Q: What does DD-PBE0 on HSE06 geometries give for the complex formed by Sc on the Mg site and a Mg-site vacancy in MgO (charge +2, spin 3/2, about C2v symmetry, nucleus: Mg with 6 O at 2.01 to 2.24 Å, 2.24 Å from the atom with the most spin, mean of 2 alike)?
A: The ²⁵Mg nuclear quadrupole coupling constant is 6.46 MHz and the Voronoi spin population of the atom is 0.009 electrons.